Simulation summary

Compound  Symmetry  Case  Functional  N(E) within ~0.2 eV of EF [states/eV per atom]
Au₂HgGeTe₄  I4̄2m, No. 121  uniaxial strain ε = -0.5% along [100]  OFR2  0.136